{"formula": "tetragonal Lu2TeO6", "sg": "P42/mnm", "xc": "DFT-HSE06", "a-axis lattice thermal conductivity at 300 K (BTE, HSE06) [W m⁻¹ K⁻¹]": 14.87, "HSE06-BTE κl ∥ b at 300 K [W m⁻¹ K⁻¹]": 14.87, "HSE06 κph(300 K) along the crystallographic c axis from the Peierls–Boltzmann equation [W m⁻¹ K⁻¹]": 13.89, "thermal-conductivity-weighted median phonon mean free path at 300 K from HSE06 BTE calculations [nm]": 80.6, "orientation-averaged phonon thermal conductivity at 300 K excluding phonon-isotope scattering (BTE with the HSE06 hybrid functional) [W m⁻¹ K⁻¹]": 14.61, "HSE06-BTE ratio of four-phonon to total scattering for heat-conducting modes at T = 300 K [%]": 4.1}